Calculated properties

When the (111) surface of CaCu (Cmcm) is calculated with DFT (r2SCAN), the γ_surf is 0.7 J m⁻².

We ran DFT (r2SCAN) on the (001) face of Nb₃₆OsSi₂₃ (niobium osmium silicide) (#25) and found that its γ_surf is 2.5 J m⁻².

We ran r2SCAN+rVV10 on the (011) face of EuI₃ (europium iodide) (#63) (remark: perhaps lowered by a distortion) and found that its γ_surf is 0.2 J m⁻².

When the (210) face of warwickite-type MgGaO(BO₃) is calculated with DFT (r2SCAN), the γ_surf is 0.9 J m⁻².